With LAK, we obtain for Sc₂SbS [R3m] a N(E) within ~0.4 eV of EF of 0.553 states/eV per atom.

Calculations on a zirconium substitutional on molybdenum in gamma-MoC [P6̄m2] (1 in 18) with HSE yield a substitutional energy of 1.08 eV.

Calculations on Fe₇Co [P4/mmm] with PBEsol+DMFT yield a maximum dynamically screened moment of a d shell in the paramagnetic state of 1.835 Bohr magnetons and an instantaneous d-shell moment (maximum over sites) of 2.364 Bohr magnetons.

Calculations on Y substituting for Ca in Ca6VO8 [Fm-3m] (1 in 12) with GGA-PBEsol yield a unit-cell parameter a of 9.338 Å, an average distance from the dopant site to its 6 nearest neighbors of 2.283 Å and a volumetric strain based on volume per atom of 0.185 %.

Calculations on PdNi₄In [F4̄3m] with HSE yield a N(E) within ~0.4 eV of EF of 0.584 states/eV per atom.

Calculations on Ti₅Sn₃ [P6₃/mcm] with HSE03 yield a N(E) within ~0.4 eV of EF of 0.597 states/eV per atom.

With GGA-PBEsol, we obtain for the (001) face of CoVO₄ [C2/m] (5.9 Å film) a magnetic moment per atom of 0.33 μ_B/atom.

With PET-OMAD-S (machine-learned potential), we obtain for NbSn₂Se₃S₃ [Cm] (remark: doubtful: it includes the strain energy of another functional's geometry) a ΔE_mix vs. C2/m NbSn₂S₆ and C2/m NbSn₂Se₆ of -4.276 meV per atom.

With HSE12s, we obtain for an arsenic substitutional on silicon in Mg₃Si₂ [P4/mbm] (1 in 16) a N(E) within ~0.4 eV of EF of 0.271 states/eV per atom.

With r2SCAN+rVV10, we obtain for the (110) face of V₄W₃Mn [P4/mmm] (10.6 Å film) a surface energy γ of 3.47 J m⁻².

With GGA-PBEsol, we obtain for the (110) face of Sc₂NiIn [P4/mmm] (4.5 Å film) a N(E) within ~0.2 eV of EF of 0.802 states/eV per atom.

With LDA, we obtain for the (110) surface of V2WRh [P4/mmm] (6.4 Å film) a vacuum work function of 4.65 eV.

Calculations on the (110) surface of TiMo3 [Fm-3m] (6.6 Å film) with r²SCAN yield a vacuum work function of 4.63 eV.

Calculations on LaRu₂Ga₃ [P6/mmm] with r²SCAN yield a N(E) within ~0.4 eV of EF of 0.749 states/eV per atom.

With GGA-PBEsol, we obtain for Zr substituting for V (12-fold site) in V3Mo3B4 [C2] (1 in 9) a unit-cell parameter a of 8.276 Å, a b lattice parameter of 8.312 Å, a cell length c of 3.094 Å, an average distance from the dopant site to its 12 nearest neighbors of 2.612 Å and a volumetric strain based on volume per atom of 2.467 %.

Calculations on a niobium substitutional on tungsten (next to 8 W) in TaW₃ [P4/mmm] (1 in 24) with GGA-PBEsol yield a substitutional energy of -0.05 eV.

With rVV10, we obtain for ZrSe₂Br₂ [P1̄] an orientationally averaged effective hole mass (harmonic average) of 1.277 m_0, a shear modulus (VRH average) of 13.72 GPa, an isotropic Young's modulus in the Voigt–Reuss–Hill (VRH) scheme of 34.90 GPa and a ν_VRH of 0.272.

With HSE, we obtain for a tellurium substitutional on sulfur (site 1 of 2) in GaPO₂S₂ [P1] (1 in 12) a computed largest energy gap near the Fermi level of 3.754 eV and a computed ε(lowest unoccupied) − ε(highest occupied) of 3.754 eV.

Calculations on HfTi₂N [Cmmm] with GGA-PBEsol yield a N(E) within ~0.4 eV of EF of 0.541 states/eV per atom.

With r²SCAN, we obtain for a neutral lanthanum vacancy (next to 1 La, 12 Pt and 3 Zn) in La₃Pt₈Zn [Cm] (36-atom cell) a N(E) within ~0.4 eV of EF of 0.477 states/eV per atom.

With r2SCAN+SOC, we obtain for substitutional erbium in fcc Ir [Fm3̄m] (1 in 27) a largest local spin magnetic moment μ_spin of 2.785 Bohr magnetons and a largest magnitude of the atomic orbital moment μL of 1.019 Bohr magnetons.

Calculations on the (100) face of Au₂Cu₂Sn [P4/mbm] (6.9 Å film) with r²SCAN yield an average distance from each atom to its closest neighbor of 2.550 Å, a film thickness (nucleus to nucleus) of 5.841 Å and a closest atom–atom distance of 2.411 Å.

Calculations on Ti₄Ta₃VN₄ [I4mm] with GGA-PBEsol yield a N(E) within ~0.4 eV of EF of 0.602 states/eV per atom.

Calculations on an aluminum substitutional on silicon in Ni₆SiS₂ [I4mm] (1 in 4) with GGA-PBEsol yield a substitutional energy of -0.01 eV.